DFT results

We ran HSE06 on RhVO4 (space group Cmcm, orthorhombic) (element: Li) and found that its avg. E_bind per interstitial Li atom is 2.35 eV, its mean lithium intercalation potential is 2.35 V, its relative volume change on filling with lithium is 10.9 %, its E_hull of the Li-filled phase (that phase excluded from the hull) is 91 meV per atom and its calculated bandgap of the Li-filled structure is 2.15 eV.